Computed values

ZnSe, Zn vacancy paired with Al incorporated on the Zn sublattice, in the q = -1 charge state | r2SCAN | Q_Se (Bader, single atom at r = 4.2 Å from the defect centre): -1.05 e | avg. Bader charge (4 Zn sites, 5.2 Å from defect center): 0.79 e | Q_Zn (Bader, single atom at r = 5.9 Å from the defect centre): 0.79 e